Computed values

| Formula | Space group | System | Theory | Remark | Result |
|---|---|---|---|---|---|
| LiRh$_3$ | Imm2 | monocrystalline, zero surface specularity, mean over crystallographic orientations | r2SCAN+SOC + a Boltzmann size-effect model | not checked against measurements; its bulk resistivity comes from a calculation that missed its lab check | square-wire resistivity at 295 K (5 nm wide) 29.0 μΩ cm; square-wire resistivity at 295 K (10 nm wide) 21.0 μΩ cm; square-wire resistivity at 295 K (20 nm wide) 17.0 μΩ cm; square-wire resistivity at 295 K (50 nm wide) 14.7 μΩ cm |
| Ca2Pt2Cd | Immm | (001) top surface, current in that plane and perpendicular to [100], single crystal with fully diffuse surfaces | r2SCAN + a Boltzmann size-effect model | not checked against measurements; its bulk resistivity comes from a calculation that missed its lab check | square-wire resistivity at 295 K (5 nm wide) 30.4 μΩ cm; square-wire resistivity at 295 K (10 nm wide) 20.8 μΩ cm; square-wire resistivity at 295 K (20 nm wide) 15.7 μΩ cm |